When Ti$_{2}$SiC (space group P4/mmm) (under uniaxial strain of +1% in the [100] direction, other dimensions fixed) is calculated with r2SCAN, the lowest zone-center optical phonon frequency (negative if imaginary) is -97.06 1/cm.
We ran r2SCAN on CaLaNi2Si4 (space group Amm2) and found that its lowest zone-center optical phonon frequency (negative if imaginary) is 113.5 1/cm.
When Cd6Se2TeS3 (space group P1) is calculated with PBEsol, the lowest zone-center optical phonon frequency (negative if imaginary) is 35.36 1/cm.
We ran HSE06 on Mg2Cd2HgTe5 (space group R3m) (at 1.5 GPa) and found that its lowest zone-center optical phonon frequency (negative if imaginary) is 18.92 1/cm.
We ran PET-OMAD-S (machine-learned potential) on Zn$_{2}$CdSSe$_{2}$ (space group Cm) and found that its lowest zone-center optical phonon frequency (negative if imaginary) is 51.00 1/cm.
We ran HSE06 on Al2TeS (space group R3m) (on the lattice of Ga2TeS) and found that its lowest zone-center optical phonon frequency (negative if imaginary) is 100.5 1/cm.
When CuK$_{4}$TlO$_{2}$S (space group P4/mmm) is calculated with MACE-MPA-0 (machine-learned potential), the lowest zone-center optical phonon frequency (negative if imaginary) is -50.38 1/cm.
When AlHf2Ti (space group P4/mmm) (on the lattice of HgHf2Ti) is calculated with HISS, the lowest zone-center optical phonon frequency (negative if imaginary) is 90.08 1/cm.
When AgMo$_{3}$ (space group P2/m) is calculated with EAM (force field), the lowest zone-center optical phonon frequency (negative if imaginary) is 88.95 1/cm.
When YScSe$_{3}$ (space group P2$_{1}$/m) is calculated with HSE06, the lowest zone-center optical phonon frequency (negative if imaginary) is 44.55 1/cm.
We ran PBEsol on BaAg2SiSe4 (space group I222) and found that its lowest zone-center optical phonon frequency (negative if imaginary) is 29.08 1/cm.
When Ga$_{7}$P$_{5}$As$_{2}$ (space group R3m) (using the Al$_{7}$P$_{5}$As$_{2}$ cell parameters) is calculated with PBEsol, the lowest zone-center optical phonon frequency (negative if imaginary) is 40.42 1/cm.
When SnPbGe2 (space group P3m1) is calculated with PET-OMat-S (machine-learned potential), the lowest zone-center optical phonon frequency (negative if imaginary) is 21.68 1/cm.
We ran PBEsol on SnAu$_{2}$BaS$_{2}$Se$_{2}$ (space group C2) (using the BaAg$_{2}$SnS$_{2}$Se$_{2}$ cell parameters) and found that its lowest zone-center optical phonon frequency (negative if imaginary) is 34.53 1/cm.
When MgTi2Sn (space group P4/mmm) is calculated with LDA, the lowest zone-center optical phonon frequency (negative if imaginary) is 173.6 1/cm.
We ran PBEsol on cubic perovskite SrFeO3 (space group Pm-3m) (+3% uniaxial strain along [001]) and found that its lowest zone-center optical phonon frequency (negative if imaginary) is 155.0 1/cm.